Relaxed structures from a DFT study of the gas-phase reaction Hf(MeCp)2(CH3)2 + SiF(OH)(OSiH3)2 → Hf(OSiF(OSiH3)2)(MeCp)2(CH3) + CH4; second reactant: a molecular model of a silanol beside a fluoride, surface modeled: silica

They can include metastable forms and fragments. Learned potentials proposed many of the starting structures.

A free molecule (13 C, 1 F, 23 H, 1 Hf, 3 O and 3 Si atoms, singlet), relaxed in ωB97X-D3(BJ):
44
pbc="F F F"
Hf -0.633 0.758 0.769
C -1.757 -0.467 2.299
H -1.092 -1.199 2.788
H -2.223 0.133 3.1
H -2.568 -1.037 1.812
C 2.749 -0.119 0.094
H 3.818 0.04 0.308
H 2.537 -1.192 0.205
H 2.566 0.16 -0.954
C 1.9 0.693 1.029
C 1.496 2.042 0.842
H 1.762 2.668 -0.01
C 0.751 2.45 1.987
H 0.324 3.438 2.154
C 0.651 1.343 2.854
H 0.12 1.314 3.805
C 1.35 0.257 2.256
H 1.439 -0.75 2.664
C -0.919 1.592 -2.625
H 0.172 1.714 -2.542
H -1.119 0.586 -3.018
H -1.281 2.32 -3.368
C -1.606 1.801 -1.303
C -1.357 2.851 -0.384
H -0.631 3.653 -0.521
C -2.221 2.689 0.734
H -2.275 3.338 1.608
C -3.011 1.537 0.504
H -3.767 1.136 1.175
C -2.625 0.985 -0.743
H -3.013 0.071 -1.192
O -0.153 -0.747 -0.447
Si -0.161 -1.883 -1.555
F -1.563 -1.898 -2.321
O 0.968 -1.652 -2.694
Si 2.459 -2.23 -3.057
H 2.372 -3.161 -4.209
H 3.044 -2.939 -1.891
H 3.329 -1.082 -3.417
O 0.052 -3.347 -0.883
Si 0.027 -3.845 0.685
H -1.32 -3.652 1.275
H 0.384 -5.284 0.704
H 1.024 -3.084 1.483

The reactants' complex (14 C, 1 F, 27 H, 1 Hf, 3 O and 3 Si atoms, singlet), relaxed in ωB97X-D3(BJ):
49
pbc="F F F"
Hf 1.127 0.078 0.476
C 0.027 -1.879 0.882
H 0.434 -2.815 0.465
H 0.287 -1.903 1.96
H -1.073 -1.952 0.867
C 2.48 -0.089 2.285
H 3.147 -0.966 2.212
H 3.123 0.794 2.439
H 1.887 -0.209 3.209
C -1.332 0.272 3.078
H -1.874 -0.621 2.736
H -0.552 -0.048 3.784
H -2.045 0.906 3.63
C -0.744 1.029 1.921
C 0.34 1.938 1.981
H 0.921 2.17 2.873
C 0.553 2.476 0.687
H 1.316 3.204 0.414
C -0.42 1.912 -0.182
H -0.523 2.117 -1.246
C -1.212 1.02 0.578
H -2.047 0.426 0.206
C 4.521 1.079 -0.046
H 4.246 2.081 0.316
H 4.901 0.5 0.808
H 5.344 1.197 -0.77
C 3.355 0.387 -0.694
C 3.089 -1.01 -0.688
H 3.67 -1.759 -0.15
C 1.955 -1.258 -1.496
H 1.515 -2.231 -1.707
C 1.482 -0.014 -1.98
H 0.614 0.133 -2.623
C 2.356 0.997 -1.492
H 2.282 2.063 -1.705
O -1.141 -2.093 -1.944
H -0.694 -1.925 -1.099
Si -2.482 -1.259 -2.272
F -3.178 -1.997 -3.494
O -2.159 0.265 -2.709
Si -2.994 1.668 -2.919
H -4.023 1.497 -3.974
H -3.643 2.07 -1.647
H -2.016 2.704 -3.331
O -3.522 -1.211 -1.029
Si -4.178 -2.22 0.094
H -3.866 -1.68 1.44
H -3.605 -3.582 -0.044
H -5.647 -2.262 -0.096
